DFT results

H at an interstitial site next to H at an interstitial site in baddeleyite-type hafnia (N↑ − N↓ equivalent to 1 μB at q = +1 and 0 μB at q = 0, higher-lying local minimum at q = 0) was studied in DD-r2SCAN + one-dimensional multiphonon theory with HSE06 coupling (remark: one charge is never the lowest (negative U); a lower electronic state was found; near or past the s-wave limit, so it only shows fast capture; such values missed their lab check badly, and real capture can be far faster), where its σn (direct multiphonon, 300 K, q = +1) equals 1.5e-12 cm².